Simulation summary

[r2SCAN on r2SCAN+rVV10 geometries] bare (100)-oriented germanium surface with asymmetric dimers in a primitive (2×2) pattern, surface Ge atom (bonded to 3 Ge, and to Ta of the adsorbate; 0.2 Å below the adsorbate-free surface's top heavy atom) beside reacted Ta(NMe2)5 (split into C8H24N4Ta (on Ge) and C2H6N (on Ge)), adsorbed at a surface density of 0.78 × 10¹⁴ per cm² (remark: other products may be lower): Bader atomic charge q(Ge) in the electronic ground state = -0.16 e, atoms-in-molecules (AIM) charge on Ge with the core vacancy present and its charge counted = -0.45 e